DFT results

When dicarbonyl(cyclopentadienyl)cobalt adsorbed on a full inhibitor layer of acetic acid (bound by AcOH + OH* → C2H3O2* + H2O; 3.4 per nm²) on a-SiO<sub>2</sub> with an OH site density of 4.1 sites/nm² (10 Pa gas pressure, 1.45 nm² cell) is calculated with transition-state theory on rev-vdW-DF2//r2SCAN+rVV10 (remark: not checked against measurements; one patch of a glass that a learned potential made; the slab has a lower form; with estimated vibrations), the log10 of the equilibrium fractional coverage by the intact molecule, ignoring reactions (250 °C) is -8.7.